At the HSEsol level, C on the Al site complexed with an Al vacancy defect (C_{Al}–Vac_{Al}) in α-Al2O3 (in its lowest form at each charge) (remark: not checked against measurements) shows a relaxation volume ΔV_rel of the -1 charge state, Fermi energy at the valence band edge of 4.8 Å³ and a relaxation volume in charge state -1 with the Fermi level at the conduction band minimum of -3.1 Å³. According to harmonic transition-state theory on rev-vdW-DF2, CH3OH* → CH2OH* + H* on Ru(0001) precovered with 1.3 dmbd nm⁻² (1.59 nm² cell, dmbd: 2,3-dimethylbutadiene) (remark: this method missed its lab check on clean surfaces' barriers; any barrier to entering the layer is left out) has a log10 γ (reaction probability per gas-phase collision with the surface, no blocking by the layer, 300 °C) of -3.6.